Simulation summary

Q: What does DFT (PBEsol) give for Br6 Cs1 Mn1 Y1 in #149?
A: The calculated largest spacing between adjacent energy levels near the Fermi level is 2.215 eV and the calculated highest occupied to lowest unoccupied eigenvalue gap is 2.215 eV.

Q: What does N12 give for Br substituting for S in BSF in P21/m (1 in 16) (remark: doubtful: the k-mesh, or the interpolation on it, may be too coarse)?
A: The calculated largest spacing between adjacent energy levels near the Fermi level is 3.064 eV.

Task: estimate the BEEF-vdW result for Cd15 Mg6 Sb2 Te19 in #8 (close pair) (remark: doubtful).
Answer: calculated largest spacing between adjacent energy levels near the Fermi level 0.647 eV

Task: estimate the DFT (r2SCAN) result for a neutral interstitial copper atom in As1 O6 Sb1 Sr1 in #149 (27-atom cell).
Answer: calculated largest spacing between adjacent energy levels near the Fermi level 1.904 eV and calculated highest occupied to lowest unoccupied eigenvalue gap 0.000 eV